DFT results

DFT-r2SCAN run on Tl2CdSiSe4 (space group I-42m) finished: electronic permittivity = 7.97
DFT-r2SCAN run on PbLiCl3 (space group R3c) finished: electronic permittivity = 3.69, lowest optical vibration at Γ = 51 cm⁻¹, highest vibration at Γ, with the longitudinal shift = 306 cm⁻¹, mean frequency of the polar vibrations = 80 cm⁻¹
DFT-r2SCAN run on Nb2BaO3N2 (space group C2/m) finished: electronic permittivity = 7.36
DFT-r2SCAN run on B2SO6 (space group C2) finished: electronic permittivity = 2.88